Simulation summary

Task: estimate the transition-state theory on RPBE//r²SCAN+rVV10 result for the etch step CHF3(g) → CHF2 (on 3 Re) + F (on 1 Re) (CHF3 breaking its C-F bond) on clean Re(0001) slab (cell area 1.05 nm²) (remark: not checked against measurements; a lower path may exist).
Answer: log10 of the rate per empty site in s⁻¹ for gas-phase reactant at 1 Torr crossing the barrier at 25 °C -22.9, log10 of the rate per empty site in s⁻¹ for gas-phase reactant at 1 Torr crossing the barrier at 250 °C -11.3 and log10 of the rate per empty site in s⁻¹ for gas-phase reactant at 1 Torr crossing the barrier at 600 °C -4.7

Task: estimate the ωB97M-V/C-PCM//B3LYP-D4 result for the aqueous cleavage of the Ti-O bond of Ti(OH)3-OTi(OH)3 (a cluster model of TiO2) by H3PO4 (2 further explicit waters, etchant at 1 mol/L, a path on which the metal first binds the new group) (remark: this method missed its lab check; B3LYP-D4 and ωB97M-V disagree, so the saddle may be misplaced; the metal has fewer neighbors than in many solids, so may react far more easily than its film; the metal may hold too few waters; ωB97M-V's barriers on metals are below measured ones; forms with a further bridge, which can be much lower, were left out).
Answer: Δ‡G at 25 °C (greatest increase from the reactants or any preceding local minimum, counting those off the path) 51.0 kJ mol⁻¹ and log10 of the pseudo-first-order Eyring rate constant per bond in s⁻¹ at 25 °C and 1 mol/L etchant 3.9